Calculated properties

trigonal SnSb4Se4(01-12) surface (space group P-3m1) | r²SCAN+rVV10 | γ_surf: 0.49 J/m2
tetragonal In2BeO4 (space group I4/mmm), spin polarization neglected | r2SCAN | volume: 9.7 Å3/atom
KNiCoTe2 (space group I-4m2) | r²SCAN+rVV10 | formation enthalpy: -0.40 eV per atom
La4Co5Ru (space group C2/m), temperature: 1200 | PET-OMat | thermal expansion anisotropy (α_max − α_min along the cell axes) from 300 K to 1200 K in MD with a universal potential: 26.3 10⁻⁶/K
tetragonal Al5Co2Cu6Se12 (space group P-4m2) | PBEsol (remark: the magnetic order is undecided) | total magnetic moment per atom: 0.06 μ_B/atom
TlCu2Se2 (space group I4/mmm) | r²SCAN+rVV10 | total magnetic moment per atom: 0.00 μ_B/atom
tetragonal Be5SiP2 (space group I-4m2) | r²SCAN+rVV10 | formation enthalpy: -0.09 eV per atom
Sr2TeO5 (space group Pnma) | r2SCAN | total magnetic moment per atom: 0.00 μ_B/atom
tetragonal Ni2YLaTe5 (space group P4mm) | r²SCAN+rVV10 | total magnetic moment per atom: 0.00 μ_B/atom
ScAsS (space group Pnma), (100) surface | r2SCAN | γ_surf: 0.60 J/m2
tetragonal Al2SbAs (space group P-4m2) | r²SCAN+rVV10 | shear elastic modulus: 38 GPa | Young's modulus (Y): 95 GPa
NbCu4 (space group Pmma) | r2SCAN | total magnetic moment per atom: 0.00 μ_B/atom